Computed values

BeZn$_{4}$Te$_{5}$ (space group #82) by HSE06 -> formation energy -0.58 eV per atom
Bi$_{3}$Sb$_{3}$S$_{4}$Te$_{5}$ (space group #1), nanosheet, 1L by HSE06+D3 -> computed smallest direct gap 1.409 eV
Sc$_{2}$Bi$_{2}$Sb$_{2}$Te$_{9}$ (space group #8) by rVV10 -> volume 34.0 Å³ per atom
SrRu$_{2}$GeAs (space group #107), Au$_{Ru}$, substituted fraction x = 1/10 by HSE06 -> density of states within about 0.4 eV of the Fermi level 0.263 states/eV per atom